First-principles data

Crystal  Case  Method  Remark  Hf 4f XPS binding energy difference (solid vs. Fermi level minus gas-phase HfF4 vs. vacuum level) [eV]
TiN(001)/a-HfO2/TiN(001) MIM structure  Hf atom (bonded to 2 N at 2.01 to 2.15 Å and 4 O at 2.08 to 2.25 Å; bonded to the added N; 2.2 Å into the amorphous HfO2 from the electrode's outer plane) at N on O's site (2.4 Å into the amorphous HfO2 from the electrode's outer plane) in a stack  PBEsol ΔSCF on r2SCAN geometries  atoms' shifts narrowly missed their lab check; one small model of the interface; the stack has a lower, rebuilt form; includes a wider rearrangement of the stack; a final state screened by an electron from the metal, up to 1 eV under the poorly screened one; the oxide's binding energies are probably too high  -9.56